First-principles data

GeHfSi3Zr (space group Cm, no. 8); r2SCAN meta-GGA; ⟨d_NN⟩ (Zr site, 10-fold coordination): 2.830 angstrom
Ge2HfSi2Zr (space group C2, no. 5); DFT (PBE); ⟨d_NN⟩ (Zr site, 10-fold coordination): 2.872 angstrom